Computed values

We ran DFT (r2SCAN) on a Zn atom (bonded to 3 O and 1 H; to 4 O without the defect; 1.79 Å from the defect) at an O vacancy holding one H (charge +1; as H on metal; the missing O was bonded to 1 In, 1 Ga and 1 Zn; nearest metals Zn at 1.8 Å, Ga at 2.2 Å, In at 2.2 Å, Ga at 3.2 Å and Zn at 3.7 Å) in low-density amorphous structure of InGaZnO4 at 4.75 grams per cubic centimetre (remark: not checked against measurements; a learned potential made the glass; without the cell's charged background, about 0.2 eV higher per unit of positive charge; with the core hole its sign may differ) and found that its initial-state Zn 1s core-level binding energy shift relative to the Zn average in the defect-free film is 0.58 eV and its ΔE_B(Zn 1s, initial state) with respect to the same site in the defect-free cell is 1.09 eV.